r²SCAN run on Sc3Ru2Ag3Zn4 in No. 123 finished: volume = 16.3 Å3/atom
a study of an altermagnet's splitting in HSE06 (with r2SCAN+U's k-mesh correction) run on KCoO2 in No. 92 (remark: from a coarse k-mesh) finished: average altermagnetic spin splitting (HSE06) = 0.044 eV
r²SCAN run on CaNiMn2O5 in P21/m finished: ΔE_f = -2.15 eV atom⁻¹
GGA-PBE run on FeZrOF5 in No. 63 finished: calculated density = 3.18 g/cc, formation energy with respect to competing phases = 24 meV per atom, cohesive energy (E_coh) = 5.43 eV atom⁻¹
r²SCAN run on Li2AgCuF6 in No. 148 finished: volume = 11.4 Å3/atom
r2SCAN+rVV10 run on Si16Sb8As30Te9 in No. 147 finished: calculated density = 4.75 g/cc, formation energy with respect to competing phases = 41 meV per atom, cohesive energy (E_coh) = 3.46 eV atom⁻¹
r²SCAN run on Mg2Ru4SnSb in No. 166 finished: calculated density = 9.34 g/cc, cohesive energy (E_coh) = 4.48 eV atom⁻¹, electronic density of states at the Fermi level N(E_F) = 0.82 per eV per atom
r²SCAN run on Co2Mn2OS3 in C2 finished: ΔE_f = -0.97 eV atom⁻¹
HSE run on KAs2O3Cl in No. 160 finished: calculated direct band gap = 5.47 eV
r²SCAN run on KAgFeSe2 in No. 119 finished: calculated direct band gap = 0.73 eV
r²SCAN run on Rb2CaMgH6 in Fm-3m finished: ΔE_f = -0.41 eV atom⁻¹
r²SCAN run on LiIn2 in No. 194 finished: calculated density = 5.09 g/cc, cohesive energy (E_coh) = 2.26 eV atom⁻¹, electronic density of states at the Fermi level N(E_F) = 0.31 per eV per atom
r2SCAN+U run on NaNiMn2O6 in C2/m finished: largest atomic magnetic moment = 2.64 μB, J_s = 0.49 T
GGA-PBE run on Zr4Ir6Ge7 in No. 229 finished: ΔE_f = -0.54 eV atom⁻¹
r²SCAN run on Y2NiCrO6 in No. 14 finished: volume = 10.8 Å3/atom
r2SCAN+rVV10 run on Sm4N2S3 in No. 12 (remark: 4f moments left out) finished: net magnetization = 0.00 μ_B/atom
HSE run on RbCrSe2 in No. 160 finished: calculated band gap = 1.63 eV
r²SCAN run on TlCuSe in No. 129 finished: net magnetization = 0.00 μ_B/atom
r²SCAN run on Li2SrOs2O7 in No. 139 finished: calculated direct band gap = 1.05 eV
r2SCAN+U run on SrMn4O5 in No. 2 finished: net magnetization = 0.00 μ_B/atom
r²SCAN run on Ba3In2P4 in No. 15 finished: calculated density = 4.65 g/cc, formation energy with respect to competing phases = -27 meV per atom, cohesive energy (E_coh) = 3.74 eV atom⁻¹
HSE run on Lu3NS3 in No. 176 finished: calculated direct band gap = 3.02 eV
r²SCAN run on CoTi4S8 in No. 12 finished: volume = 17.7 Å3/atom
r2SCAN+U+rVV10 run on TlMnO(OH)3 in No. 2 finished: volume = 10.0 Å3/atom
r²SCAN run on Ba3MnFe2O9 in No. 164 finished: ΔE_f = -2.37 eV atom⁻¹
r²SCAN run on Re2CoNiSi2 in No. 63 finished: ΔE_f = -0.29 eV atom⁻¹
GGA-PBE run on Ta3Co in Fm-3m finished: largest atomic magnetic moment = 0.70 μB, J_s = 0.08 T, Fermi-level spin polarization magnitude = 5 %, energy gain of the FM state over the most stable alternative spin configuration = 7 meV per magnetic atom
r2SCAN+U run on Y2CrO4 in Immm finished: ΔE_f = -3.28 eV atom⁻¹
r2SCAN+rVV10 run on AgPb2AuI6 in No. 6 finished: ΔE_f = -0.46 eV atom⁻¹
HSE run on antifluorite dirubidium telluride in No. 225 finished: calculated direct band gap = 2.93 eV
r²SCAN run on Mn2Co2GeSi in Pmc21 finished: volume = 12.5 Å3/atom
GGA-PBE run on Cs2NaTiF6 in No. 166 finished: calculated direct band gap = 0.30 eV